Simulation summary

Q: What does optB88-vdW give for Li2ScTaS4 [P2/m]?
A: The density of states within about 0.2 eV of the Fermi level is 0.346 states/eV per atom.

Task: estimate the rSCAN result for NbWIr6 [P-6m2] (+1% uniaxial strain parallel to [0001]).
Answer: density of states within about 0.2 eV of the Fermi level 0.447 states/eV per atom

Q: What does revPBE give for a two-dimensional (2D) nanosheet of WV2S6 (with the lattice vectors of WMo2S6)?
A: The density of states within about 0.2 eV of the Fermi level is 0.482 states/eV per atom, the spin polarisation near the Fermi level is 18.24 % and the largest spin moment on one atom is 0.227 μB.

Q: What does PBEsol give for ordered Ga0.75In0.25N [Pmmm] (remark: doubtful)?
A: The density of states within about 0.2 eV of the Fermi level is 0.030 states/eV per atom.

Q: What does MS2 give for SrSn3 [Pm-3m] (remark: doubtful)?
A: The density of states within about 0.2 eV of the Fermi level is 0.372 states/eV per atom and the mean Fermi velocity is 4.994 10⁵ m/s.

Q: What does PBEsol give for HfTaNb2N4 [P2/m] (under 2.5 GPa)?
A: The density of states within about 0.2 eV of the Fermi level is 0.388 states/eV per atom.

Task: estimate the LDA result for vanadium aluminum carbide MAX phase [P6_3/mmc].
Answer: density of states within about 0.2 eV of the Fermi level 0.574 states/eV per atom

Q: What does r2SCAN give for rutile palladium dioxide?
A: The density of states within about 0.2 eV of the Fermi level is 0.629 states/eV per atom.

Task: estimate the PBEsol result for HgBiO2 [P63/mmc] (at 6 GPa).
Answer: density of states within about 0.2 eV of the Fermi level 0.535 states/eV per atom

Task: estimate the LAK result for NaCl-type SmO (under 6 GPa).
Answer: density of states within about 0.2 eV of the Fermi level 0.951 states/eV per atom, mean Fermi velocity 1.438 10⁵ m/s, spin polarisation near the Fermi level 85.86 % and largest spin moment on one atom 5.417 μB

Q: What does PBE give for NbMo7 [C2/m]?
A: The density of states within about 0.2 eV of the Fermi level is 0.565 states/eV per atom.

Q: What does PBE give for ordered GaSb0.75P0.25 [P-43m]?
A: The density of states within about 0.2 eV of the Fermi level is 0.022 states/eV per atom.

Task: estimate the SCAN result for SiPb [F-43m].
Answer: density of states within about 0.2 eV of the Fermi level 0.059 states/eV per atom and energy relative to the I-4m2 structure -215.9 meV/atom

Q: What does PBE give for SnSi2CGe2 [Cm] (+1.2% (001) biaxial strain) (remark: doubtful)?
A: The density of states within about 0.2 eV of the Fermi level is 0.156 states/eV per atom.

Task: estimate the PBE+D3(BJ) result for hcp Ag [P63/mmc] (-1.5% biaxial strain in the (0001) plane).
Answer: density of states within about 0.2 eV of the Fermi level 0.288 states/eV per atom, mean Fermi velocity 13.17 10⁵ m/s and mean in-plane stress, positive in tension -3.174 GPa

Task: estimate the MS2 result for ordered Hf0.25Ti0.75Si [Pm] (-1.5% (001) biaxial strain).
Answer: density of states within about 0.2 eV of the Fermi level 0.275 states/eV per atom

Q: What does r2SCAN give for SrPd2As2 [I4/mmm] (under 8 GPa)?
A: The density of states within about 0.2 eV of the Fermi level is 0.347 states/eV per atom.

Q: What does r2SCAN give for HfWO4 [Cmmm] (-1% uniaxial strain parallel to [001])?
A: The density of states within about 0.2 eV of the Fermi level is 0.687 states/eV per atom, the energy relative to the unstrained cell is 0.506 meV/atom and the uniaxial stress, positive in tension is -1.825 GPa.

Q: What does r2SCAN give for BiRuO3 [R3c] (+1.2% uniaxial strain parallel to [0001])?
A: The density of states within about 0.2 eV of the Fermi level is 0.632 states/eV per atom, the energy relative to the unstrained cell is 0.206 meV/atom and the uniaxial stress, positive in tension is 0.761 GPa.

Q: What does LDA give for 1T-PtSe2 [P-3m1] (+2.4% biaxial strain in the (0001) plane)?
A: The density of states within about 0.2 eV of the Fermi level is 0.242 states/eV per atom, the energy relative to the unstrained cell is 13.90 meV/atom and the mean in-plane stress, positive in tension is 4.972 GPa.

Q: What does r2SCAN give for FeNiN [P4/mmm] (+1.5% biaxial strain parallel to (001), zero out-of-plane strain)?
A: The density of states within about 0.2 eV of the Fermi level is 0.606 states/eV per atom, the mean Fermi velocity is 3.006 10⁵ m/s, the spin polarisation near the Fermi level is -16.94 % and the largest spin moment on one atom is 2.940 μB.

Q: What does r2SCAN give for Pt3Zn3Sn2 [Pmm2] (+1% uniaxial strain along [100])?
A: The density of states within about 0.2 eV of the Fermi level is 0.274 states/eV per atom, the energy relative to the unstrained cell is 0.235 meV/atom and the uniaxial stress, positive in tension is 0.297 GPa.

Q: What does LAK give for HfTiWSi6 [P2]?
A: The density of states within about 0.2 eV of the Fermi level is 0.225 states/eV per atom.

Task: estimate the PBE result for LaNi2Ge2 [I4/mmm] (+0.5% uniaxial strain parallel to [001]).
Answer: density of states within about 0.2 eV of the Fermi level 0.796 states/eV per atom